## methylated amorphous SiO2 (a model of SiOCH), with 2.8 Si-CH3 and 1.4 OH per nm², reaction O-H* + SnCl4 → O-SnCl3* + HCl, 1.45 nm² cell, gas at 10 Pa
transition-state theory on rev-vdW-DF2//r2SCAN+rVV10 results
remark: this method missed its lab check on sticking probabilities; one patch of a glass that a learned potential made; the slab may have a lower form
k_B T² d ln k/dT for the reaction from the adsorbed state at 250 °C: 0.58 eV
log10 of the forward rate constant from the adsorbed state (s⁻¹) at 250 °C: 6.9
base-10 logarithm of the reverse rate coefficient in s⁻¹ at 250 °C: 9.5
log10 of the reactive sticking coefficient at 250 °C: -6.8

## non-crystalline Si3N4 with 4.3 surface NH2 and 4.3 surface NH per square nanometer, reaction [C4H7O2]* + Ru(tmm)(CO)3 → [C4H7O2]Ru(tmm)(CO)2* + CO (Ru(tmm)(CO)3 = tricarbonyl(trimethylenemethane)ruthenium) at a full inhibitor layer of butanoic acid (bound by nPrCOOH + NH2* → C4H7O2* + NH3; 4.3 per nm²), less one molecule per cell,, surface cell area 1.16 nm², p = 10 Pa
transition-state theory on r2SCAN+rVV10 results
remark: not checked against measurements; an unconfirmed saddle; its edge-sharing tetrahedra may be unusually reactive; one patch of a glass that a learned potential made; the slab has a lower form; with estimated vibrations
k_B T² d ln k/dT for the reaction from the adsorbed state at 250 °C: 2.16 eV
log10 of the forward prefactor in s⁻¹ at 250 °C, with the adsorbed state as the initial state: 13.5
log10 of the forward rate constant from the adsorbed state (s⁻¹) at 250 °C: -7.3
base-10 logarithm of the reverse rate coefficient in s⁻¹ at 250 °C: 9.5
log10 of the reactive sticking coefficient at 250 °C: -20.2